Calculated properties

## BaInO3 in Pm-3m, Hg-on-In substitution (Hg_In), 1 out of 7
SG4 results
N(E) within ~0.4 eV of EF: 0.754 states/eV per atom

## MgTi2Sn in P4/mmm
PBEsol results
N(E) within ~0.4 eV of EF: 1.022 states/eV per atom

## YbNiSb in F-43m, neutral Yb-on-Ni antisite, 24-atom cell
r2SCAN results
remark: 4f moments left out
N(E) within ~0.4 eV of EF: 0.779 states/eV per atom
spin polarisation near the Fermi level: -2.14 %
net spin magnetisation per cell: 0.275 μB
maximum site-projected spin moment: 0.031 μB

## Zr4CoRu3Si4 in P-1
r²SCAN+rVV10 results
N(E) within ~0.4 eV of EF: 0.504 states/eV per atom
ZrCoSi–ZrRuSi mixing energy (Cmcm endmembers as reference): -0.142 meV atom⁻¹

## Ca2Cu2AsSb in P-6m2, neutral Cu vacancy (V_Cu) (next to 3 As), 24 atoms/cell
HSEsol results
N(E) within ~0.4 eV of EF: 0.119 states/eV per atom

## Ta6WC7 in P-1, neutral H interstitial defect (H_i), 42 atoms/cell
optPBE-vdW results
N(E) within ~0.4 eV of EF: 0.326 states/eV per atom

## ScPt6In in P4/mmm
AM05 results
N(E) within ~0.4 eV of EF: 0.614 states/eV per atom

## Ti6Sn2O in P-3m1, neutral Sn interstitial, 27-atom cell
PBEsol results
N(E) within ~0.4 eV of EF: 0.860 states/eV per atom